{"formula": "lanthanum platinum germanide La2Pt6Ge", "sg": "C2/m", "xc": "r²SCAN", "formation energy from the elements [eV/atom]": -1.00}
{"formula": "NbFe3", "sg": "Fm-3m", "xc": "r²SCAN", "saturation magnetic polarisation Js [T]": 1.32, "spin polarization at the Fermi level [%]": 28}
{"formula": "magnesium sulfate (MgSO4)", "sg": "Cmcm", "xc": "r²SCAN with spin–orbit coupling", "SOC-induced valence-band spin splitting [meV]": 0.00, "α (VB spin splitting) [eV Å]": 0.00, "conduction-band spin splitting [meV]": 0.00, "CB spin-splitting coefficient α [eV Å]": 0.00}
{"formula": "sodium lithium neptunium sulfide NaLi2Np3S6", "sg": "C2/m", "xc": "r²SCAN", "me* [m0]": 0.32}